CCHCHCHCH(C)O adsorbed on the Ru(10-11) surface | rev-vdW-DF2 (remark: this method missed its lab check) | formation energy (against CH4(g), H2O(g) and H2(g)): 5.23 eV